Calculated properties

Formula	Space group	Case	Method	Remark	Result
samarium thulium oxide Sm$_3$TmO$_6$	Ia$\bar{3}$	(111) slab	r²SCAN	4f levels left out	E$_{vac}$ − E$_{VBM}$ (semilocal DFT) 6.02 eV; E$_{vac}$ − E$_{CBM}$ (semilocal DFT) 1.95 eV
gallium aluminum nitride Ga$_2$AlN$_3$	Cmc2$_1$	(100) slab	r2SCAN+rVV10	-	E$_{vac}$ − E$_{VBM}$ (semilocal DFT) 6.29 eV; E$_{vac}$ − E$_{CBM}$ (semilocal DFT) 3.11 eV
cesium neodymium cadmium telluride CsNdCdTe$_3$	Cmcm	(100) slab, atoms: as cut, against: water	r2SCAN+rVV10	a learned potential puts a cut that couldn't be used 0.05 J/m² lower; 4f levels left out	E$_{vac}$ − E$_{VBM}$ (semilocal DFT) 4.45 eV; E$_{vac}$ − E$_{CBM}$ (semilocal DFT) 2.84 eV; height of the semi-local DFT conduction band edge above the water reduction level at pH 7 1.19 eV; band-edge overpotential available for oxygen evolution at pH 7 from non-hybrid DFT -0.80 eV; lesser of the H₂ and O₂ evolution margins in neutral water without hybrid-functional correction -0.80 eV
Sr$_2$SiS$_4$ (10$\bar{1}$) surface	P2$_1$/m	atoms: as cut	r²SCAN	-	E$_{vac}$ − E$_{VBM}$ (semilocal DFT) 4.07 eV; E$_{vac}$ − E$_{CBM}$ (semilocal DFT) 0.66 eV
CaWO4	P2/c	(010) surface, against: InP	r2SCAN+U	-	E$_{vac}$ − E$_{VBM}$ (semilocal DFT) 7.40 eV; E$_{vac}$ − E$_{CBM}$ (semilocal DFT) 3.38 eV
lithium thallium oxide LiTl$_3$O$_2$	C2/m	(001) slab, against: GaAs	r2SCAN+rVV10	the crystal distorts in a learned potential	E$_{vac}$ − E$_{VBM}$ (semilocal DFT) 4.50 eV; E$_{vac}$ − E$_{CBM}$ (semilocal DFT) 3.32 eV
sodium zinc fluoride NaZnF$_3$	Pnma	(010) slab, atoms: as cut	r2SCAN+rVV10	from the mean of two faces 1.8 eV apart	E$_{vac}$ − E$_{VBM}$ (semilocal DFT) 6.36 eV; E$_{vac}$ − E$_{CBM}$ (semilocal DFT) 1.73 eV
BaGeSi$_3$O$_9$ (11$\bar{2}$2) surface	P$\bar{6}$c2	-	r²SCAN	-	E$_{vac}$ − E$_{VBM}$ (semilocal DFT) 7.35 eV; E$_{vac}$ − E$_{CBM}$ (semilocal DFT) 2.53 eV
zinc manganese tantalum oxide Zn$_2$MnTa$_2$O$_8$	C2/c	(001) slab	r2SCAN+rVV10	-	E$_{vac}$ − E$_{VBM}$ (semilocal DFT) 5.64 eV; E$_{vac}$ − E$_{CBM}$ (semilocal DFT) 3.17 eV
yttrium gallium oxide Y$_3$GaO$_6$	Cmc2$_1$	(010) slab	r2SCAN+rVV10	-	E$_{vac}$ − E$_{VBM}$ (semilocal DFT) 7.10 eV; E$_{vac}$ − E$_{CBM}$ (semilocal DFT) 2.75 eV
MgAl$_2$Po$_4$ (100) surface	I$\bar{4}$	-	r2SCAN+rVV10	a learned potential puts a cut that couldn't be used 0.05 J/m² lower	E$_{vac}$ − E$_{VBM}$ (semilocal DFT) 5.74 eV; E$_{vac}$ − E$_{CBM}$ (semilocal DFT) 4.17 eV
B3 BeS (110) surface	-	-	r²SCAN	-	E$_{vac}$ − E$_{VBM}$ (semilocal DFT) 6.71 eV; E$_{vac}$ − E$_{CBM}$ (semilocal DFT) 3.12 eV
Ag$_2$HgSnTeSe$_3$ (02$\bar{3}$) surface	P1	-	r2SCAN+rVV10	a learned potential puts a cut that couldn't be used 0.09 J/m² lower	E$_{vac}$ − E$_{VBM}$ (semilocal DFT) 5.44 eV; E$_{vac}$ − E$_{CBM}$ (semilocal DFT) 5.28 eV
strontium aluminum oxide SrAl$_2$O$_4$	P2$_1$	(001) slab, atoms: as cut	r2SCAN+rVV10	from the mean of two faces 1.7 eV apart	E$_{vac}$ − E$_{VBM}$ (semilocal DFT) 5.24 eV; E$_{vac}$ − E$_{CBM}$ (semilocal DFT) 0.35 eV
magnesium aluminum hydride MgAlH$_5$	C222$_1$	(010) slab	r²SCAN	-	E$_{vac}$ − E$_{VBM}$ (semilocal DFT) 5.67 eV; E$_{vac}$ − E$_{CBM}$ (semilocal DFT) 1.75 eV
PtGeSe (100) surface	Pca2$_1$	-	r2SCAN+rVV10	-	E$_{vac}$ − E$_{VBM}$ (semilocal DFT) 5.61 eV; E$_{vac}$ − E$_{CBM}$ (semilocal DFT) 4.81 eV
diopside (CaMgSi$_2$O$_6$)	C2/c	(100) slab	r2SCAN+rVV10	-	E$_{vac}$ − E$_{VBM}$ (semilocal DFT) 5.03 eV; E$_{vac}$ − E$_{CBM}$ (semilocal DFT) -0.93 eV
cubic Mg$_2$Ge (111) surface	-	atoms: as cut	r²SCAN	-	E$_{vac}$ − E$_{VBM}$ (semilocal DFT) 2.94 eV; E$_{vac}$ − E$_{CBM}$ (semilocal DFT) 2.49 eV
GaSiO$_3$ (001) surface	P2$_1$	-	r2SCAN+rVV10	-	E$_{vac}$ − E$_{VBM}$ (semilocal DFT) 4.18 eV; E$_{vac}$ − E$_{CBM}$ (semilocal DFT) 2.92 eV
stannite Cu$_2$CdSnTe$_4$ (110) surface	-	against: Si	r2SCAN+rVV10	-	E$_{vac}$ − E$_{VBM}$ (semilocal DFT) 5.16 eV; E$_{vac}$ − E$_{CBM}$ (semilocal DFT) 4.98 eV
SrAu$_2$GeSe$_4$ (011) surface	C222$_1$	-	r2SCAN+rVV10	-	E$_{vac}$ − E$_{VBM}$ (semilocal DFT) 5.19 eV; E$_{vac}$ − E$_{CBM}$ (semilocal DFT) 4.52 eV
ordered Hg$_{0.2}$Cd$_{0.8}$Te (120) surface	I$\bar{4}$	-	r2SCAN+rVV10	-	E$_{vac}$ − E$_{VBM}$ (semilocal DFT) 5.42 eV; E$_{vac}$ − E$_{CBM}$ (semilocal DFT) 4.59 eV
BeAl$_2$SiN$_4$ (210) surface	Pc	-	r2SCAN+rVV10	-	E$_{vac}$ − E$_{VBM}$ (semilocal DFT) 6.48 eV; E$_{vac}$ − E$_{CBM}$ (semilocal DFT) 0.78 eV
CuAu-ordered GaAs$_{0.5}$P$_{0.5}$ (112) surface	-	against: water	r²SCAN	-	E$_{vac}$ − E$_{VBM}$ (semilocal DFT) 5.28 eV; E$_{vac}$ − E$_{CBM}$ (semilocal DFT) 3.77 eV